| Compound | Space group | Method | ΔH$_{f}$ [eV/atom] |
|---|---|---|---|
| Fe$_{3}$O$_{8}$V$_{2}$ | P1, #1 | r²SCAN+U | -1.98 |
| MgS$_{7}$Y$_{4}$ | Cm, #8 | r²SCAN | -2.25 |